Within r2SCAN meta-GGA, a vacant As site next to the H interstitial in B3 aluminium arsenide (charge -1, Cs symmetry, local vibrational mode: the highest of 5, mainly a stretch of Al-H) (remark: rough, as the stretch pulls hard on its neighbours) is found to have a change in harmonic wavenumber upon deuteration at the defect's H site of -491.0 cm^-1 and a harmonic isotopic frequency ratio ω_H/ωD (D substituted for the H atom of the defect) of 1.400.

Within r2SCAN meta-GGA, Mg on Si's site next to P on C's site in 4H-SiC in P63mc (4H polytype, charge 0, Cs but nearly C3v symmetry, local vibrational mode: the 2nd highest of 4, in a phonon gap) (remark: its lab check passed, but had no case like this) is found to have a Δω_harm (²⁴Mg → ²⁶Mg at the defect Mg) of -3.4 cm^-1.

Within r2SCAN meta-GGA, Ge substituting for Ga next to the N self-interstitial in wurtzite gallium(III) nitride in P6_3mc (charge +1, C1 but nearly Cs symmetry, local vibrational mode: the 4th highest of 4, in a phonon gap) (remark: its lab check passed, but had no case like this) is found to have a harmonic wavenumber shift Δν for ¹⁵N-for-¹⁴N substitution at the defect's nitrogen atom of -5.6 cm^-1 and a Δω_harm (¹⁴N → ¹⁵N, one N at 1.34 Å from the defect N) of -5.4 cm^-1.

Within r2SCAN meta-GGA, Ti substituting for Hf next to the H interstitial in monoclinic hafnium dioxide (charge 0, C1 symmetry, local vibrational mode: the 2nd highest of 3, a bend or wag of H across its bond to O) is found to have a harmonic wavenumber shift Δν for ¹⁸O-for-¹⁶O substitution at one oxygen atom 0.98 Å from the defect's hydrogen of -2.0 cm^-1.